{"compound": "Heusler alloy Ru2TiGe", "system": "temperature: 900", "method": "scattering in proportion to the density of states in r²SCAN with spin-orbit coupling", "Seebeck coefficient without doping at 900 K, with scattering in proportion to the density of states [μV/K]": 117}